Computed values

LDA + Landauer transport run on Mn in fcc Cu (at the Σ5 (001) twist GB), substituting for Cu, 1.56 solute atoms per nm² (remark: the same calculation in r2SCAN missed its lab check on pure metals' clean boundaries; what a magnetic solute adds depends strongly on the functional; may not be converged) finished: specific resistance, ↑ spin channel only = 0.326 fΩ m², spin-down RA product = 0.593 fΩ m²